wurtzite AlN, Ag at the Al position, charge 0, spin 1, about C1 symmetry, nucleus: Al with 4 N at 1.87 to 1.89 Å, 1.87 Å from the atom with the most spin, the lower in axial coupling's size of 2 such / HSE06 / ²⁷Al quadrupolar coupling constant -2.72 MHz / asymmetry of the EFG tensor 0.24 / spin density integrated over the atom's Voronoi cell -0.001 electrons / site-projected net spin of s character (PAW sphere) -0.002 electrons / Np↑ − Np↓ in the atom's PAW sphere -0.003 electrons / atomic d spin population ρd (PAW sphere) 0.003 electrons
α-Al2O3 in R-3c, rhombohedral, Y at the Al position neighboring Zr at the Al position, charge 0, spin 1/2, about C3 symmetry, nucleus: Al with 6 O at 1.84 to 2.01 Å, 3.52 Å from the atom with the most spin, mean of 3 alike / DD-PBE0 on HSE06 geometries / ²⁷Al quadrupolar coupling constant -4.59 MHz / spin density integrated over the atom's Voronoi cell 0.001 electrons